Calculated properties

* CoPt2Cu2 in P-3m1, trigonal, +2.4% [0001] uniaxial strain, lateral dimensions fixed: PBEsol magnetization M 0.43 μB per atom